Simulation summary

We ran r2SCAN on Zr2P (P4/nmm) and found that its average DOS within approximately ±0.4 eV of the Fermi level is 0.545 states/eV per atom and its maximum phonon frequency at Γ (simulation cell) is 328.3 cm⁻¹. When alpha-zirconium is calculated with optPBE-vdW, the average DOS within approximately ±0.4 eV of the Fermi level is 1.219 states/eV per atom. We ran WC on Y₅Zn (P4/mmm) and found that its average DOS within approximately ±0.4 eV of the Fermi level is 1.432 states/eV per atom. We ran PBEsol on Ca₂Cu₂AsBi (Amm2) and found that its average DOS within approximately ±0.4 eV of the Fermi level is 0.237 states/eV per atom and its maximum phonon frequency at Γ (simulation cell) is 229.8 cm⁻¹. We ran PBEsol on Ni₃PtAs₈ (R-3) and found that its average DOS within approximately ±0.4 eV of the Fermi level is 0.255 states/eV per atom, its maximum phonon frequency at Γ (simulation cell) is 284.1 cm⁻¹ and its ΔH_mix relative to PtAs₂ (Pa-3) and NiAs₂ (Pa-3) is 12.98 meV per atom. We ran PBEsol on Zr4AgGa (I422) and found that its average DOS within approximately ±0.4 eV of the Fermi level is 1.114 states/eV per atom and its maximum phonon frequency at Γ (simulation cell) is 264.1 cm⁻¹. We ran LDA on Co₄Ni₂Al₃In₃ (I4/mmm) and found that its average DOS within approximately ±0.4 eV of the Fermi level is 0.657 states/eV per atom, its spin polarization near EF is 1.65 % and its largest local magnetic moment (spin contribution) is 0.325 Bohr magnetons. When Zr₈AgAuIn₂ (C2/m) ((001)-plane biaxial strain: +3%) is calculated with r2SCAN+SOC, the average DOS within approximately ±0.4 eV of the Fermi level is 0.956 states/eV per atom and the average in-plane stress (σxx + σyy)/2 (tensile > 0) is 0.677 GPa. When ZrAlB₄ (Pmma) (superlattice with 2/2 periodicity) is calculated with PBEsol, the average DOS within approximately ±0.4 eV of the Fermi level is 0.159 states/eV per atom, the arithmetic mean of the Voigt and Reuss shear moduli is 158.7 GPa, the Young's modulus (Voigt–Reuss–Hill average) is 385.3 GPa, the isotropic Poisson ratio (VRH) is 0.214, the polycrystalline longitudinal elastic wave velocity vl is 9.522 km/s and the polycrystalline transverse sound velocity is 5.744 km/s. We ran LAK on Zr4FeNi (I422) and found that its average DOS within approximately ±0.4 eV of the Fermi level is 0.980 states/eV per atom. We ran revTPSS on zirconium trialuminide (R-3m) and found that its average DOS within approximately ±0.4 eV of the Fermi level is 0.419 states/eV per atom. We ran HISS+SOC on tantalum mononitride (P6₃/mmc) and found that its average DOS within approximately ±0.4 eV of the Fermi level is 0.174 states/eV per atom.